First-principles data

GGA-PBE run on rhombohedral Al4C3, under biaxial strain of +1.5% in the (0001) plane finished: lattice constant a = 3.404 Å, lattice parameter c = 25.01 Å, density = 2.857 g/cc, mean NN distance = 1.985 Å, distance from aluminum to the closest atom in its first coordination shell = 1.927 Å, maximum distance from Al to its first-shell neighbors = 2.164 Å [measured: unstrained Al4C3 (D71, R-3m): a = 3.33, c = 24.94 Å; unstrained Al4C3 (R-3m): density = 2.99 g/cm³ (theoretical density)]
PET-OMAD-S (machine-learned potential) run on WTi3C4 (R-3m), under biaxial strain of +0.8% in the (10-10) plane finished: strain energy = 2.049 meV atom⁻¹, ⟨σ∥⟩ (tension positive) = 4.095 GPa
PET-OMat-S (machine-learned potential) run on CdBeSSe (Cm) finished: V/N = 21.3 Å³ per atom
PET-MAD-S 1.6 (machine-learned potential) run on Ga2Al2N3As (Pm) finished: E_form = -0.71 eV/atom
rigid-ion Morse (force field) run on Ba3Ti2SnO9 (Cmmm), +2.4% axial strain in the [100] direction finished: V/N = 13.4 Å³ per atom
HSE06@PBE run on Zr3HfO8 (P-4m2), -1% biaxial strain in the (001) plane finished: calculated electronic band gap = 6.22 eV
PET-OMat-S (machine-learned potential) run on CaMgTa2N4 (I-4m2) finished: elastic modulus C44 = 101.3 GPa
AM05 run on Ga4Al3P7 (R3m), under biaxial strain of +2% in the (0001) plane finished: calculated smallest valence-to-conduction band gap at the same k-point = 1.312 eV
PET-OMAD-S (machine-learned potential) run on ordered Ta2.5Nb0.5Sb (P-4m2), under biaxial strain of -2% in the (001) plane finished: V/N = 17.5 Å³ per atom
LDA run on K2BiAsSnS6 (P3) finished: orientationally averaged effective hole mass (harmonic average) = 0.808 m_e
PET-OMAD-S (machine-learned potential) run on Mg2GeSiN4 (P2_1) finished: frequency of the lowest Γ-point optical mode (negative values denote imaginary frequencies) = 179.2 1/cm
GGA-PBEsol run on Ge2SiCN4O2 (P1) finished: lattice constant a = 4.727 Å, b = 5.120 Å, lattice parameter c = 5.120 Å, density = 4.111 g/cc, mean NN distance = 1.578 Å, distance from carbon to the closest atom in its first coordination shell = 1.427 Å
GGA-PBEsol run on cubic AlV2O4, initial space group Fd-3m (remark: doubtful) finished: E_form = -2.42 eV/atom
PET-OMat-S (machine-learned potential) run on TiNb2N3 (I4/mmm), -2% axial strain in the [110] direction finished: V/N = 10.5 Å³ per atom
MACE-MPA-0 (machine-learned potential) run on Al2NP (P3m1) finished: V/N = 15.2 Å³ per atom
GGA-PBEsol run on Sn3GeSSe7, sheet, biaxial strain ε∥ = +1% finished: calculated smallest valence-to-conduction band gap at the same k-point = 0.568 eV